{"compound": "Pt3NiO8", "space_group": "R-3m", "system": "2D form, number of layers: 2", "method": "r2SCAN+rVV10", "calculated smallest direct gap [eV]": 1.023}
{"compound": "Sr2Ni3", "space_group": "Immm", "method": "BLYP", "density of states within about 0.2 eV of the Fermi level [states/eV per atom]": 0.723}